Calculated properties

According to vdW-DF2, a Pd4Te(0 0 1) slab (space group P-42_1c) (5.7 Å thin film) has a workfunction of 5.12 eV.
According to HISS, H3NO6Sr2 (space group P-62m) has a calculated largest Eg near the Fermi energy of 5.891 eV and a calculated HOMO-LUMO gap of 5.891 eV.
According to HSE06, a MgN2Zr(1 1 0) slab (space group I4_1/amd) (14.1 Å thin film) has a calculated energy band gap of 1.86 eV.
According to HSE06, N2RbV (space group Fd-3m) has a formation energy from the elements of -0.80 eV per atom.
At the HSE06 level, As substituting for S in CsLiFeS2 (space group Cmme) (1 in 12) (remark: doubtful: the cells may be in different spin or electronic states, so their differences needn't come from the stated change) shows a calculated largest Eg near the Fermi energy of 1.570 eV and a calculated HOMO-LUMO gap of 1.570 eV.
According to r2SCAN+D3(BJ), the B_S defect (site 3 of 3) in Pt2S3 (platinum sesquisulfide) (space group C2/m) (sublattice concentration 1/18) has a lattice parameter along the a axis of 6.135 Å, a lattice parameter b of 3.542 Å, a cell parameter along the c axis of 16.64 Å, an average nearest-neighbor distance at the 3-coordinate dopant site of 2.051 Å and a change in average atomic volume of 0.475 %.
At the LDA level, the neutral Ti_Sr defect (site 2 of 2) in O9Sr3Ta2Ti (space group P-3m1) (45-atom supercell, referenced to the pure elements) (remark: doubtful: it includes the strain energy of another functional's geometry) shows a formation enthalpy of 4.37 eV.
According to LDA, an In3Se(11-20) slab (space group R-3m) (9.8 Å thin film) (remark: doubtful: it includes the strain energy of another functional's geometry) has a surface energy σ of 0.49 J/m2.